{"formula": "trigonal Al4PAsSb2", "sg": "P3m1", "case": "Al-site Ga (Ga_Al) (next to 1 As and 3 Sb), sublattice concentration 1/36", "xc": "PBEsol", "energy of substitution [eV]": 0.06}
{"formula": "monoclinic La2Ag3Cu2", "sg": "C2/m", "case": "neutral N in an interstitial position (N_i), 28 atoms per supercell", "xc": "r²SCAN+rVV10+SOC", "mean density of states in a window of roughly ±0.4 eV centred on EF [states/eV per atom]": 0.531}